Computed values

Be3MgSeTe3 (space group R3m), -2.4% uniaxial strain along [0001], other dimensions held
functional: GFN1-xTB (tight binding)
energy relative to the unstrained cell: 7.376 meV/atom
uniaxial stress, positive in tension: -4.631 GPa

Li10N3Br (space group No. 187), +2% (0001) biaxial strain, out-of-plane dimension fixed
functional: r²SCAN
energy relative to the unstrained cell: 3.134 meV/atom
mean in-plane stress, positive in tension: 2.399 GPa

SrCaI4 (space group No. 10), (100) plane strained biaxially by -2%
functional: r2SCAN+D3(BJ)
energy relative to the unstrained cell: 3.495 meV/atom
mean in-plane stress, positive in tension: -0.667 GPa

Sn3PtS6Se2 (space group P3m1), -2.4% uniaxial strain along [11-20]
functional: r2SCAN+D3(BJ)
energy relative to the unstrained cell: 5.486 meV/atom
uniaxial stress, positive in tension: -3.243 GPa

Mn2CoAl (space group No. 216), +3% (110) biaxial strain, out-of-plane dimension fixed
functional: r²SCAN
energy relative to the unstrained cell: 24.72 meV/atom
mean in-plane stress, positive in tension: 9.503 GPa

Al2AsSb (space group No. 115), (001) plane strained biaxially by -1.2%
functional: GGA-PBEsol
energy relative to the unstrained cell: 2.244 meV/atom
mean in-plane stress, positive in tension: -1.147 GPa

LaIn2BiTe4 (space group P2/m), +2.4% biaxial strain in the (001) plane
functional: HISS
energy relative to the unstrained cell: 6.618 meV/atom
mean in-plane stress, positive in tension: 1.203 GPa

indium tantalate (space group No. 12), under uniaxial strain of -0.75% in the [010] direction
functional: PET-MAD-S 1.6 (machine-learned potential)
energy relative to the unstrained cell: 0.602 meV/atom
uniaxial stress, positive in tension: -1.786 GPa

Be2STe (space group I-42d), +2.4% biaxial strain in the (001) plane
functional: GGA-PBEsol
energy relative to the unstrained cell: 7.941 meV/atom
mean in-plane stress, positive in tension: 2.895 GPa

BaAg2TiF8 (space group P2/m), +0.75% biaxial strain in the (100) plane
functional: r2SCAN+rVV10
energy relative to the unstrained cell: 0.512 meV/atom
mean in-plane stress, positive in tension: 0.703 GPa

zirconium germanate (space group No. 65), under uniaxial strain of -0.75% in the [100] direction
functional: rigid-ion Morse (force field)
energy relative to the unstrained cell: 0.706 meV/atom
uniaxial stress, positive in tension: -2.730 GPa

rock-salt SnSe (space group Fm-3m), +2.4% uniaxial strain along [110]
functional: r²SCAN
energy relative to the unstrained cell: 2.908 meV/atom
uniaxial stress, positive in tension: 1.449 GPa